{"compound": "Cu2O8Ti3", "space_group": "C2/m, no. 12", "method": "r2SCAN and HSE06", "ε(0)": 38}
{"compound": "CaLaMnNbO6", "space_group": "Pc, no. 7", "method": "r2SCAN+U and HSE06", "ε(0)": 33}
{"compound": "sarcopside-type cobalt(II) phosphate", "method": "r2SCAN+U and HSE06", "ε(0)": 7}
{"compound": "CoCuF6Sr", "space_group": "C2, no. 5", "method": "r2SCAN+U and HSE06", "ε(0)": 7}